DFT results

wurtzite GaN (P63mc), Ir on Ga's site, charge +2 | PBEsol (partly with r²SCAN force constants) + T-matrix (remark: not checked against measurements; the defect's scattering is probably a little low; a weak resonance can come from the cell's size; from a small supercell, whose images affect the defect strongly) | ν$_{res}$ for phonon scattering: 2.3 THz